First-principles data

Formula & Symmetry & Theory & Highest polar longitudinal frequency [cm-1] \\
\hline
yttrium silver magnesium fluoride (YAgMgF6) & P42nm & DFT (r2SCAN) & 545 \\